Computed values

NaMo3Te3 (P63/m), (10-10) surface; r2SCAN+rVV10; γ_surf 0.27 J/m²
elpasolite YNaCs2Br6 (Fm-3m, #225); DD-r2SCANH with spin-orbit coupling; DD-r2SCANH minimum direct gap minus fundamental gap 0.00 eV
Sc5AsS4 (C2/m, #12); r2SCAN meta-GGA; bulk modulus B 102 GPa
PaGe3 (Pm-3m); r2SCAN+rVV10; magnetic moment 0.00 Bohr magnetons per atom
Mg3Te2Se (Cc, #9), (010) face; r2SCAN meta-GGA; semilocal electron affinity χ = E_vac − EC 3.21 eV; IE (semilocal DFT) 6.16 eV
Ca4Ni3C3N2 (C2/m, #12), temperature: 1600; PET-MAD; CTE anisotropy Δα (max − min over a, b and c) between 300 K and 1600 K, from MD using a universal MLIP 31.9 ppm/K
FeLi2BO4 (C222_1, #20); HSE06 hybrid DFT; computed smallest direct band-gap energy Eg,dir 4.32 eV; calculated density 3.20 g/cc; ΔE vs. competing phases 37 meV per atom
olivine-type Mg2SiS4 (Pnma); r2SCAN+rVV10; computed bandgap energy 3.41 eV